Calculations on monoclinic (P21/c) HfO2 with Lu on 6.25% of the cation sites and compensating vacancies on 1.56% of the O sites (stress-free, one quasi-random Hf30Lu2O63 cell) with DFT (PBEsol) (remark: not checked against measurements) yield a shortest axis of the pseudocubic unit cell of 5.113 Å, a length of the middle pseudocubic axis of 5.186 Å and a longest pseudocubic lattice parameter of 5.282 Å.
With DFT (r2SCAN), we obtain for (Lu, Nb) co-doped monoclinic ZrO2 (P21/c) with 3.12% Lu and 3.12% Nb on the cation sites (stress-free, one quasi-random Zr30LuNbO64 cell) (remark: not checked against measurements) a shortest axis of the pseudocubic unit cell of 5.153 Å, a length of the middle pseudocubic axis of 5.224 Å and a longest pseudocubic lattice parameter of 5.330 Å.
With hybrid DFT (HSE06), we obtain for tetragonal (P42/nmc) Hf0.5Zr0.5O2 co-doped with 6.25 at.% Sc and 3.12 at.% W (cation basis) (stress-free, one quasi-random Zr15Hf14Sc2WO64 cell) (remark: not checked against measurements) a shortest axis of the pseudocubic unit cell of 5.066 Å, a length of the middle pseudocubic axis of 5.067 Å and a longest pseudocubic lattice parameter of 5.194 Å.
With r²SCAN+rVV10, we obtain for t-phase HfO2 (P42/nmc) with 6.25% Co (cation-site basis) and 3.12% compensating O vacancies (O-site basis) (stress-free, one quasi-random Hf30Co2O62 cell) (remark: not checked against measurements; the tetragonal cell is distorted, and is tetragonal only on average) a shortest axis of the pseudocubic unit cell of 5.054 Å, a length of the middle pseudocubic axis of 5.060 Å and a longest pseudocubic lattice parameter of 5.137 Å.
Calculations on vacancy-compensated Ga-doped ZrO2 (monoclinic, P21/c) with 12.5% Ga on cation sites and 3.12% vacancies on O sites (clamped to the polar phase's (001) plane at +2% biaxial strain, in its own lowest orientation, one quasi-random Zr28Ga4O62 cell) with DFT-LDA (remark: not checked against measurements) yield a shortest axis of the pseudocubic unit cell of 5.041 Å, a length of the middle pseudocubic axis of 5.103 Å and a longest pseudocubic lattice parameter of 5.295 Å.
With DFT (PBEsol), we obtain for P21/c Hf0.5Zr0.5O2 with 6.25% of the cations replaced by Ce (clamped to the polar phase's (001) plane at +2% biaxial strain, in its own lowest orientation, one quasi-random Hf15Zr15Ce2O64 cell) (remark: not checked against measurements) a shortest axis of the pseudocubic unit cell of 5.157 Å, a length of the middle pseudocubic axis of 5.162 Å and a longest pseudocubic lattice parameter of 5.366 Å.
With DFT-LDA, we obtain for (V, N)-codoped Hf0.5Zr0.5O2 in the antipolar Pbca structure (12.5% cation and 6.25% anion substitution, respectively) (stress-free, one quasi-random Hf14Zr14V4O60N4 cell) (remark: not checked against measurements) a shortest axis of the pseudocubic unit cell of 4.923 Å, a length of the middle pseudocubic axis of 4.990 Å and a longest pseudocubic lattice parameter of 5.154 Å.
With DFT-LDA, we obtain for Al,Nb co-doped antipolar orthorhombic Pbca ZrO2 with 12.5% Al and 12.5% Nb on the cation sites (stress-free, one quasi-random Zr24Al4Nb4O64 cell) (remark: not checked against measurements) a shortest axis of the pseudocubic unit cell of 4.916 Å, a length of the middle pseudocubic axis of 4.981 Å and a longest pseudocubic lattice parameter of 5.146 Å.
Calculations on 12.5 cat.% Al + 6.25 cat.% Ge co-doped tetragonal HfO2 (P42/nmc) with compensating O vacancies on 3.12% of O sites (stress-free, one quasi-random Hf26Al4Ge2O62 cell) with hybrid DFT (HSE06) (remark: not checked against measurements; the tetragonal cell is distorted, and is tetragonal only on average) yield a shortest axis of the pseudocubic unit cell of 5.016 Å, a length of the middle pseudocubic axis of 5.030 Å and a longest pseudocubic lattice parameter of 5.166 Å.
With DFT-LDA, we obtain for t-phase ZrO2 (P42/nmc) with 3.12% Ba (cation-site basis) and 1.56% compensating O vacancies (O-site basis) (stress-free, one quasi-random Zr31BaO63 cell) (remark: not checked against measurements) a shortest axis of the pseudocubic unit cell of 5.056 Å, a length of the middle pseudocubic axis of 5.056 Å and a longest pseudocubic lattice parameter of 5.128 Å.
With DFT (r2SCAN), we obtain for tetragonal (P42/nmc) Hf0.25Zr0.75O2 with Ba on 6.25% of the cation sites and compensating vacancies on 3.12% of the O sites (stress-free, one quasi-random Zr23Hf7Ba2O62 cell) (remark: not checked against measurements; the tetragonal cell is distorted, and is tetragonal only on average) a shortest axis of the pseudocubic unit cell of 5.125 Å, a length of the middle pseudocubic axis of 5.190 Å and a longest pseudocubic lattice parameter of 5.193 Å.
Calculations on antipolar orthorhombic (Pbca) HfO2 with Al on 12.5% of the cation sites and compensating vacancies on 3.12% of the O sites, with the dopants filling adjacent cation planes in turn, normal to the polar phase's c axis (stress-free, Hf28Al4O62 cell) with r²SCAN+rVV10 (remark: not checked against measurements) yield a shortest axis of the pseudocubic unit cell of 4.959 Å, a length of the middle pseudocubic axis of 5.002 Å and a longest pseudocubic lattice parameter of 5.170 Å.
With r²SCAN+rVV10, we obtain for Ni:HfO2 in the non-polar Pbcn phase, with Ni on 3.12% of cation sites and compensating V_O on 1.56% of O sites (stress-free, one quasi-random Hf31NiO63 cell) (remark: not checked against measurements) a shortest axis of the pseudocubic unit cell of 4.906 Å, a length of the middle pseudocubic axis of 5.201 Å and a longest pseudocubic lattice parameter of 5.693 Å.
With DFT (r2SCAN), we obtain for polar orthorhombic (Pca21) HfO2 with Sr on 3.12% of the cation sites and compensating vacancies on 1.56% of the O sites (clamped to the polar phase's (001) plane at 0% biaxial strain, in its own lowest orientation, one quasi-random Hf31SrO63 cell) (remark: not checked against measurements) a shortest axis of the pseudocubic unit cell of 5.035 Å, a length of the middle pseudocubic axis of 5.083 Å and a longest pseudocubic lattice parameter of 5.259 Å.
Calculations on antipolar orthorhombic (Pbca) ZrO2 doped with 6.25 cat.% Te (stress-free, one quasi-random Zr30Te2O64 cell) with r²SCAN+rVV10 (remark: not checked against measurements) yield a shortest axis of the pseudocubic unit cell of 5.052 Å, a length of the middle pseudocubic axis of 5.104 Å and a longest pseudocubic lattice parameter of 5.276 Å.
With DFT (r2SCAN), we obtain for monoclinic (P21/c) ZrO2 with Al on 12.5% of the cation sites, Ti on 6.25% of the cation sites and compensating vacancies on 3.12% of the O sites (stress-free, one quasi-random Zr26Al4Ti2O62 cell) (remark: not checked against measurements) a shortest axis of the pseudocubic unit cell of 5.116 Å, a length of the middle pseudocubic axis of 5.141 Å and a longest pseudocubic lattice parameter of 5.321 Å.
Calculations on tetragonal (P42/nmc) Hf0.5Zr0.5O2 with Zn on 3.12% of the cation sites and compensating vacancies on 1.56% of the O sites (clamped to the polar phase's (111) plane at 0% biaxial strain, in its own lowest orientation, one quasi-random Zr16Hf15ZnO63 cell) with r²SCAN+rVV10 (remark: not checked against measurements) yield a shortest axis of the pseudocubic unit cell of 5.071 Å, a length of the middle pseudocubic axis of 5.072 Å and a longest pseudocubic lattice parameter of 5.190 Å.
With DFT (r2SCAN), we obtain for monoclinic (P21/c) ZrO2 with Ga on 3.12% of the cation sites and Nb on 3.12% of the cation sites (stress-free, one quasi-random Zr30GaNbO64 cell) (remark: not checked against measurements) a shortest axis of the pseudocubic unit cell of 5.141 Å, a length of the middle pseudocubic axis of 5.199 Å and a longest pseudocubic lattice parameter of 5.335 Å.
Calculations on vacancy-compensated Pb-doped HfO2 (monoclinic, P21/c) with 3.12% Pb on cation sites and 1.56% vacancies on O sites (stress-free, one quasi-random Hf31PbO63 cell) with hybrid DFT (HSE06) (remark: not checked against measurements) yield a shortest axis of the pseudocubic unit cell of 5.125 Å, a length of the middle pseudocubic axis of 5.196 Å and a longest pseudocubic lattice parameter of 5.305 Å.
Calculations on vacancy-compensated Lu-doped Hf0.5Zr0.5O2 (monoclinic, P21/c) with 6.25% Lu on cation sites and 1.56% vacancies on O sites (clamped to the polar phase's (001) plane at +2% biaxial strain, in its own lowest orientation, one quasi-random Hf15Zr15Lu2O63 cell) with DFT-LDA (remark: not checked against measurements) yield a shortest axis of the pseudocubic unit cell of 5.103 Å, a length of the middle pseudocubic axis of 5.107 Å and a longest pseudocubic lattice parameter of 5.305 Å.
With DFT (PBEsol), we obtain for vacancy-compensated Al-doped ZrO2 (monoclinic, P21/c) with 18.8% Al on cation sites and 4.69% vacancies on O sites (stress-free, one quasi-random Zr26Al6O61 cell) (remark: not checked against measurements) a shortest axis of the pseudocubic unit cell of 5.057 Å, a length of the middle pseudocubic axis of 5.127 Å and a longest pseudocubic lattice parameter of 5.235 Å.
Calculations on 3.12 cat.% Al + 3.12 cat.% Sc co-doped tetragonal HfO2 (P42/nmc) with compensating O vacancies on 1.56% of O sites (stress-free, one quasi-random Hf30AlScO63 cell) with DFT (PBEsol) (remark: not checked against measurements; the tetragonal cell is distorted, and is tetragonal only on average) yield a shortest axis of the pseudocubic unit cell of 5.050 Å, a length of the middle pseudocubic axis of 5.074 Å and a longest pseudocubic lattice parameter of 5.162 Å.
Calculations on tetragonal (P42/nmc) ZrO2 with Zn on 3.12% of the cation sites and W on 3.12% of the cation sites (stress-free, one quasi-random Zr30ZnWO64 cell) with r²SCAN+rVV10 (remark: not checked against measurements) yield a shortest axis of the pseudocubic unit cell of 5.079 Å, a length of the middle pseudocubic axis of 5.081 Å and a longest pseudocubic lattice parameter of 5.225 Å.
With DFT (PBEsol), we obtain for t-phase Hf0.5Zr0.5O2 (P42/nmc) with 12.5% La (cation-site basis) and 3.12% compensating O vacancies (O-site basis) (clamped to the polar phase's (111) plane at 0% biaxial strain, in its own lowest orientation, one quasi-random Hf14Zr14La4O62 cell) (remark: not checked against measurements; the tetragonal cell is distorted, and is tetragonal only on average) a shortest axis of the pseudocubic unit cell of 5.159 Å, a length of the middle pseudocubic axis of 5.160 Å and a longest pseudocubic lattice parameter of 5.172 Å.